We ran PBEsol on AlGaS2Te (space group Pmm2) and found that its direction-averaged hole mass m_h (harmonic mean) is 1.688 m_e.
When Rh3MnAs4 (space group Pm) is calculated with LDA, the net spin moment is 0.1 Bohr magnetons per atom.